Simulation summary

- InAlAs2 [P3m1], on the lattice of GaAlAs2: evGW0@PBEsol calculated band gap 1.30 eV
- Ca<sub>2</sub>GeS<sub>4</sub> [P2<sub>1</sub>/m], ε_[001] = +1.2%, uniaxial: r²SCAN energy relative to the unstrained cell 0.625 meV/atom, uniaxial stress, positive in tension 0.829 GPa
- TaTi5Fe2 [P-4m2]: GGA-PBEsol formation energy -0.08 eV per atom
- Ca<sub>2</sub>PbCl<sub>6</sub> [P-31m]: r2SCAN+D3(BJ) elastic constant C13 9.76 GPa, elastic constant C33 18.12 GPa, elastic constant C44 5.66 GPa, Poisson's ratio (Hill average) 0.282
- Cu<sub>7</sub>Sn [Fm-3m]: GFN1-xTB (tight binding) lowest optical phonon at the zone centre (negative if imaginary) 70.47 cm⁻¹
- Pt<sub>5</sub>S<sub>8</sub>Se<sub>2</sub> [P-3m1], ε_[1-100] = +3%, uniaxial: rev-vdW-DF2 energy relative to the unstrained cell 7.709 meV/atom, uniaxial stress, positive in tension 4.428 GPa
- SrSn3Ti4O12 [Amm2]: MVS (remark: doubtful) hole mass (harmonic mean over directions) 0.838 m_e
- MgTiZn [P4/nmm], fixed MgHfZn cell: GGA-PBEsol density of states within about 0.2 eV of the Fermi level 0.729 states/eV per atom